CmFe2AsN [Cmcm] was studied in r²SCAN, where its theoretical density equals 10.11 g/cm^3, its formation energy with respect to competing phases equals -8 meV per atom, its atomization energy per atom equals 4.87 eV atom⁻¹ and its density of states at the Fermi level equals 0.51 per eV per atom.

SrB8O7N4 [C2] was studied in r²SCAN, where its theoretical density equals 2.69 g/cm^3, its formation energy with respect to competing phases equals 65 meV per atom and its atomization energy per atom equals 6.70 eV atom⁻¹.

Within r2SCAN+rVV10, LiAl(CN2)2 [C2/c] is found to have a theoretical density of 2.43 g/cm^3, a formation energy with respect to competing phases of 16 meV per atom and an atomization energy per atom of 5.67 eV atom⁻¹.

Within r2SCAN+U, NaNi2TeO6 [C2] is found to have a theoretical density of 4.67 g/cm^3 and a formation energy with respect to competing phases of 31 meV per atom.

Within r²SCAN, NaRhAs [I4/mmm] is found to have a theoretical density of 5.93 g/cm^3, a formation energy with respect to competing phases of 63 meV per atom, an atomization energy per atom of 3.66 eV atom⁻¹ and a density of states at the Fermi level of 0.36 per eV per atom.

Within r2SCAN+rVV10, Rb2Hg3Te4 [P4_2/mcm] is found to have a theoretical density of 6.65 g/cm^3, a formation energy with respect to competing phases of 62 meV per atom and an atomization energy per atom of 2.08 eV atom⁻¹.

Within r2SCAN+rVV10, RbInS2 [I4/mcm] is found to have a theoretical density of 4.10 g/cm^3, a formation energy with respect to competing phases of 24 meV per atom and an atomization energy per atom of 3.56 eV atom⁻¹.

Ba3H5Cl [R3m] was studied in r2SCAN+rVV10, where its theoretical density equals 4.04 g/cm^3, its formation energy with respect to competing phases equals 64 meV per atom and its atomization energy per atom equals 3.21 eV atom⁻¹.